DFT results

NbCo4Ge6 in I-42m | r2SCAN (remark: doubtful: the average over energy may be far from the value at the Fermi level itself, and can even change the other way) | density of states within about 0.4 eV of the Fermi energy: 0.552 states/eV per atom
Cr4Co2CAs in P-3m1 | PBEsol | density of states within about 0.2 eV of the Fermi energy: 1.079 states/eV per atom | modulus of rigidity (Hill average): 81.96 GPa | polycrystalline Young's modulus (Hill): 219.9 GPa | single-crystal elastic constant C11: 310.2 GPa | single-crystal elastic constant C12: 185.1 GPa | single-crystal elastic constant C13: 171.9 GPa
C22H10Cl4N2 in P-1 | HSE06+D3(BJ) | computed E_gap: 2.08 eV
C18Br6 in Fdd2, 4.5 GPa | SevenNet-l3i5+D3(BJ) (machine-learned potential) (remark: without LO-TO splitting) | top zone-centre optical mode: 2180 cm-1
Cu2MnHfS4 in I-42m, -1% (010) biaxial strain | PBEsol | V/N: 19.2 Å^3/atom
Ba2ScTaO6 in Pmm2 | MACE-MPA-0+D3(BJ) (machine-learned potential) | V/N: 14.3 Å^3/atom
TiFe2Al in P4/mmm, -2.25% biaxial (100) strain at constant perpendicular cell length | PET-OMat-S (machine-learned potential) | softest optical mode frequency at q = 0 (negative if unstable): 204.6 cm-1
Tl2ZnSnSe4 in I-42m | PBEsol | modulus of rigidity (Hill average): 15.38 GPa | polycrystalline Young's modulus (Hill): 39.67 GPa | single-crystal elastic constant C11: 48.20 GPa | single-crystal elastic constant C12: 19.68 GPa | single-crystal elastic constant C13: 18.42 GPa
InSbO2 in R-3m | PBEsol | single-crystal elastic constant C13: 73.17 GPa | single-crystal elastic constant C33: 302.6 GPa | single-crystal elastic constant C44: 25.26 GPa | ν (Hill average): 0.340 | isotropic aggregate VP: 5.118 km/s | S-wave velocity of the polycrystalline material: 2.522 km/s
Ge2PbC2 in Ima2 | r2SCAN | density ρ: 7.136 g/cm^3 | ⟨dNN⟩: 1.979 Å | lattice parameter a: 2.674 Å | unit-cell edge length b: 6.693 Å | unit-cell parameter c: 19.58 Å | average nearest-neighbor distance at the 3-coordinate Pb site: 2.691 Å
Co2Te in Cmcm | r²SCAN+rVV10 (remark: doubtful) | ΔHf: 0.02 eV atom⁻¹
Co3Pt2Cu in C2/m | MACE-MPA-0 (machine-learned potential) | ΔHf: -0.06 eV atom⁻¹
IrCo3 in Imm2 | PBEsol | V/N: 11.5 Å^3/atom
chalcopyrite ZnGeAs2, +2% (100) biaxial strain | SevenNet-0 (machine-learned potential) | strain energy Es: 3.189 meV per atom | mean in-plane stress σ∥ (positive = tensile): 1.099 GPa
W2SnS6 in P3m1, -3% (0001) biaxial strain | r²SCAN+D3(BJ) | lattice parameter a: 3.203 Å | unit-cell parameter c: 18.69 Å | density ρ: 6.785 g/cm^3 | ⟨dNN⟩: 2.436 Å | distance from tin to the closest atom in its first coordination shell: 2.485 Å | longest center-to-vertex distance in the Sn coordination polyhedron: 2.485 Å
Pb2ZrTiO6 in Pmm2, +1.5% biaxial (001) strain at constant perpendicular cell length | PBEsol | ⟨dNN⟩: 2.044 Å | distance from zirconium to the closest atom in its first coordination shell: 1.972 Å | longest center-to-vertex distance in the Zr coordination polyhedron: 2.292 Å